DFT results

| Compound | Symmetry | Functional | Remark | Result |
|---|---|---|---|---|
| La5Pt2Sn | I4/mcm, tetragonal | r²SCAN | metallic, and in good metals electrons carry most of the heat | ratio of bulk modulus to shear modulus 3.42; longitudinal elastic wave velocity (v_l) 3.00 km/s; v_t 1.38 km/s; mean sound velocity v_m 1.55 km/s; Debye temperature θ_D 149 K; minimal lattice thermal conductivity (k_min) 0.33 W/(m K) |
| Eu2In | Pnma, orthorhombic | r²SCAN | - | calculated E_g 0.00 eV |
| La12SnSi6 | Im-3 | r²SCAN | - | Sn 5p electron count per atom (filled states) 3.2; occupied Sn 5p band centre relative to E_F -1.74 eV; Si 3p electron count per atom (filled states) 2.8; occupied Si 3p band centre relative to E_F -2.33 eV |
| Zr2AgAl2 | P4/mbm, tetragonal | r²SCAN | - | real part of the relative permittivity at 633 nm 2.7; imaginary relative permittivity (2nk) at 633 nm 24 |
| Ca2EuCu2O4Cl2 | I4/mmm | r²SCAN+U | - | DOS at E_F 0.54 per eV per atom |
| Cs3IrF6 | C2/m, monoclinic | r²SCAN | - | average electron effective mass 3.20 m0 |
| Cs2NaCdF6 | Fm-3m, cubic | r²SCAN | - | average Bader volume per Cs atom 31.9 Å3; average Bader volume per Na atom 8.2 Å3; average Bader volume per Cd atom 12.6 Å3; average Bader volume per F atom 15.5 Å3 |
| MnNi4Al3 | R-3m, rhombohedral | r²SCAN | - | plasma energy ħω_p 4.48 eV; root-mean-square Fermi velocity 4.08 ×10⁵ m/s; ρ_0λ product 10.5 ×10⁻¹⁶ Ω m²; minimum plasma energy ħω_p 4.01 eV; ħω_p (max) 4.69 eV; ρ × λ (best axis) 9.66 ×10⁻¹⁶ Ω m² |